Calculated properties

Within r2SCAN+rVV10, Mg2HfZrRh2Ga2 in P-4m2 (P-4m2 order with 67% unlike pairs) (remark: doubtful: it includes the strain energy of another functional's geometry) is found to have an E − E(P-4m2 order, 100% unlike pairs) of 50.45 meV per atom.

Within HSE, Ag1 Al6 Co1 Ru2 in Amm2, no. 38 (at 15 GPa) is found to have a theoretical band-gap energy of 0.00 eV.

Within LAK, Ga1 Mg1 in C2/m, no. 12 is found to have a density of states N(E) averaged over approximately EF ± 0.2 eV of 0.339 states/eV per atom and a mean magnitude of the group velocity on the Fermi surface of 11.58 10⁵ m/s.

Within r²SCAN, O6 Ru2 Sb1 Sc1 in C2/m, no. 12 is found to have an average distance from the Sb site to its 6 nearest neighbors of 2.523 Å.